First-principles data

* SbAsP6 (space group R3): GGA-PBEsol C33 40.55 GPa, C44 39.42 GPa, highest zone-center phonon frequency of the computed cell 398.5 cm-1, alloy formation enthalpy from the R3 parent compounds AsP3 and SbP3 9.903 meV per atom, isotropic Poisson ratio (VRH) 0.311, polycrystalline longitudinal sound velocity 4.026 km/s
* La2PSb (space group P4/mmm): GGA-PBEsol C33 158.8 GPa, C44 23.84 GPa, isotropic Poisson ratio (VRH) 0.259, polycrystalline longitudinal sound velocity 4.421 km/s, v_t (polycrystal) 2.521 km/s, elastic Debye temperature θ_D 267.6 K
* NbHf3CN2 (space group I4mm): GGA-PBEsol C33 424.6 GPa, C44 126.1 GPa, isotropic Poisson ratio (VRH) 0.277, polycrystalline longitudinal sound velocity 5.742 km/s, v_t (polycrystal) 3.188 km/s, elastic Debye temperature θ_D 450.0 K
* LuGeS (space group P4/nmm): r²SCAN C33 169.6 GPa, C44 40.10 GPa, isotropic Poisson ratio (VRH) 0.228, polycrystalline longitudinal sound velocity 4.676 km/s, v_t (polycrystal) 2.776 km/s, elastic Debye temperature θ_D 339.0 K
* Ga2ZnAgLa (space group I-4m2): GGA-PBEsol C33 127.9 GPa, C44 51.60 GPa, isotropic Poisson ratio (VRH) 0.283, polycrystalline longitudinal sound velocity 4.344 km/s, v_t (polycrystal) 2.391 km/s, elastic Debye temperature θ_D 293.7 K
* Sr3Si5 (space group P-62m): GGA-PBEsol C33 84.93 GPa, C44 37.18 GPa, isotropic Poisson ratio (VRH) 0.201, polycrystalline longitudinal sound velocity 5.364 km/s, v_t (polycrystal) 3.281 km/s, elastic Debye temperature θ_D 371.2 K
* ScPt6In (space group P4/mmm): GGA-PBEsol C33 311.1 GPa, C44 106.2 GPa, isotropic Poisson ratio (VRH) 0.329, polycrystalline longitudinal sound velocity 4.427 km/s, v_t (polycrystal) 2.234 km/s, elastic Debye temperature θ_D 297.9 K
* WLiRbO4 (space group I-4): GGA-PBEsol C33 23.00 GPa, C44 6.98 GPa, isotropic Poisson ratio (VRH) 0.280, polycrystalline longitudinal sound velocity 2.851 km/s, v_t (polycrystal) 1.576 km/s, elastic Debye temperature θ_D 197.4 K
* TaLaMg2O6 (space group R-3): CAM-B3LYP C33 291.0 GPa, C44 76.48 GPa, isotropic Poisson ratio (VRH) 0.278, polycrystalline longitudinal sound velocity 6.816 km/s, v_t (polycrystal) 3.777 km/s, elastic Debye temperature θ_D 534.9 K
* Al4CuTi (space group I4/mmm): GGA-PBEsol C33 188.3 GPa, C44 57.68 GPa, Drude plasma energy ħω_p averaged over directions 4.083 eV, ab-plane unscreened plasma frequency 3.652 eV, ω_p ∥ c 4.832 eV, direction-averaged resistivity scaling figure of merit (ρ_0λ) 10.97 10⁻¹⁶ Ω m²
* PbSi4C5 (space group I-4m2): GFN1-xTB (tight binding) C33 283.2 GPa, C44 140.2 GPa, isotropic Poisson ratio (VRH) 0.238, polycrystalline longitudinal sound velocity 8.099 km/s, v_t (polycrystal) 4.749 km/s, elastic Debye temperature θ_D 679.6 K
* Ti3C2N (space group P-3m1): GGA-PBEsol C33 549.5 GPa, C44 217.8 GPa, isotropic Poisson ratio (VRH) 0.199, polycrystalline longitudinal sound velocity 10.37 km/s, v_t (polycrystal) 6.357 km/s, elastic Debye temperature θ_D 979.8 K
* Al2CuNiIr2Ti2 (space group P-4m2): GGA-PBEsol C33 228.2 GPa, C44 113.9 GPa, isotropic Poisson ratio (VRH) 0.369, polycrystalline longitudinal sound velocity 5.288 km/s, v_t (polycrystal) 2.408 km/s, elastic Debye temperature θ_D 338.9 K
* CsLiGeF6 (space group P312): optB88-vdW C33 57.54 GPa, C44 16.65 GPa, isotropic Poisson ratio (VRH) 0.315, polycrystalline longitudinal sound velocity 3.803 km/s, v_t (polycrystal) 1.976 km/s, elastic Debye temperature θ_D 257.2 K
* ReHfS2Te2 (space group P3m1): r2SCAN+rVV10 C33 43.67 GPa, C44 10.44 GPa, isotropic Poisson ratio (VRH) 0.318
* Mo2NiAl3 (space group R-3m): HSE06 C33 443.5 GPa, C44 128.2 GPa, isotropic Poisson ratio (VRH) 0.215, polycrystalline longitudinal sound velocity 7.437 km/s, v_t (polycrystal) 4.480 km/s, elastic Debye temperature θ_D 617.4 K
* Sc2CuAgS4 (space group I-42m): GGA-PBEsol C33 74.67 GPa, C44 10.39 GPa, highest zone-center phonon frequency of the computed cell 348.0 cm-1, isotropic Poisson ratio (VRH) 0.434, polycrystalline longitudinal sound velocity 4.782 km/s, v_t (polycrystal) 1.637 km/s
* AlIr2TaCa (space group I-4m2): HSE06 C33 235.0 GPa, C44 31.29 GPa, isotropic Poisson ratio (VRH) 0.372, polycrystalline longitudinal sound velocity 4.294 km/s, v_t (polycrystal) 1.940 km/s, elastic Debye temperature θ_D 243.3 K
* Al2ScN3 (space group I-4m2): GGA-PBEsol C33 244.5 GPa, C44 77.77 GPa, isotropic Poisson ratio (VRH) 0.329, polycrystalline longitudinal sound velocity 9.020 km/s, v_t (polycrystal) 4.552 km/s, elastic Debye temperature θ_D 669.9 K
* Cs2ZnCl4 (space group I4/mmm): HSE06 C33 30.28 GPa, C44 4.51 GPa, isotropic Poisson ratio (VRH) 0.296, polycrystalline longitudinal sound velocity 2.702 km/s, v_t (polycrystal) 1.455 km/s, elastic Debye temperature θ_D 152.6 K
* BiZrSc (space group I4/mmm): GGA-PBEsol C33 159.9 GPa, C44 29.42 GPa, isotropic Poisson ratio (VRH) 0.323, polycrystalline longitudinal sound velocity 3.925 km/s, v_t (polycrystal) 2.006 km/s, elastic Debye temperature θ_D 234.1 K
* InCuZr (space group P6_3mc): HSEsol C33 173.9 GPa, C44 87.26 GPa, isotropic Poisson ratio (VRH) 0.244, polycrystalline longitudinal sound velocity 5.119 km/s, v_t (polycrystal) 2.978 km/s, elastic Debye temperature θ_D 371.9 K
* MoGeO2 (space group R-3m): GGA-PBEsol C33 408.7 GPa, C44 48.25 GPa, isotropic Poisson ratio (VRH) 0.278, polycrystalline longitudinal sound velocity 6.154 km/s, v_t (polycrystal) 3.410 km/s, elastic Debye temperature θ_D 498.4 K
* Ta2Nb3C2N3 (space group P-6m2): GGA-PBEsol C33 824.4 GPa, C44 163.4 GPa, isotropic Poisson ratio (VRH) 0.247, polycrystalline longitudinal sound velocity 7.375 km/s, v_t (polycrystal) 4.276 km/s, elastic Debye temperature θ_D 637.3 K
* Sc4Zr2Bi2ON (space group I4/mmm): r²SCAN C33 146.6 GPa, C44 7.67 GPa, isotropic Poisson ratio (VRH) 0.382
* BiAuOTe (space group P4/nmm): GGA-PBEsol C33 99.89 GPa, C44 35.00 GPa, isotropic Poisson ratio (VRH) 0.308, polycrystalline longitudinal sound velocity 3.401 km/s, v_t (polycrystal) 1.792 km/s, elastic Debye temperature θ_D 218.1 K
* Rh2MoMg (space group P4/mmm): GGA-PBEsol C33 221.1 GPa, C44 121.8 GPa, isotropic Poisson ratio (VRH) 0.267, polycrystalline longitudinal sound velocity 5.782 km/s, v_t (polycrystal) 3.259 km/s, elastic Debye temperature θ_D 442.3 K
* CaB2GeO6 (space group R-3): r²SCAN C33 163.9 GPa, C44 54.61 GPa, isotropic Poisson ratio (VRH) 0.276, polycrystalline longitudinal sound velocity 8.001 km/s, v_t (polycrystal) 4.452 km/s, elastic Debye temperature θ_D 683.9 K
* Ag5Ti (space group P-62m): GGA-PBEsol C33 210.0 GPa, C44 31.54 GPa, Drude plasma energy ħω_p averaged over directions 4.091 eV, ab-plane unscreened plasma frequency 4.236 eV, ω_p ∥ c 3.783 eV, direction-averaged resistivity scaling figure of merit (ρ_0λ) 11.07 10⁻¹⁶ Ω m²
* LuNaTe2 (space group R-3m): GGA-PBEsol C33 47.20 GPa, C44 19.49 GPa, highest zone-center phonon frequency of the computed cell 158.5 cm-1, isotropic Poisson ratio (VRH) 0.242, polycrystalline longitudinal sound velocity 3.098 km/s, v_t (polycrystal) 1.807 km/s
* HfZrB4 (space group P6/mmm): r²SCAN C33 459.5 GPa, C44 264.0 GPa, isotropic Poisson ratio (VRH) 0.129, polycrystalline longitudinal sound velocity 8.241 km/s, v_t (polycrystal) 5.378 km/s, elastic Debye temperature θ_D 812.7 K
* SnY3Mg2 (space group P-3m1): HSE06 C33 124.2 GPa, C44 28.51 GPa, isotropic Poisson ratio (VRH) 0.239, polycrystalline longitudinal sound velocity 4.605 km/s, v_t (polycrystal) 2.697 km/s, elastic Debye temperature θ_D 298.3 K